zirconium disulfate (Zr(SO4)2) (P-3m1, no. 164); a learned potential, harmonic, on a structure that the potential relaxed and DFT didn't; lowest zone-center optical phonon frequency (MLIP, imaginary shown as negative) 52 cm^-1; MLIP highest zone-center phonon frequency without the non-analytical correction 1383 cm^-1; minimum phonon frequency over cell-doubling q-points with a machine-learned interatomic potential (negative values denote imaginary frequencies) 61 cm^-1; wavenumber of the largest imaginary mode from a machine-learned force field (written as negative, 0 if absent) 0 cm^-1; highest phonon frequency from a machine-learned interatomic potential 1436 cm^-1; ⟨ωph⟩ (ML potential) 527 cm^-1
ordered RbMg0.5Cd0.5Sb (P-6m2, no. 187); HSE06; theoretical minimum direct energy gap 0.90 eV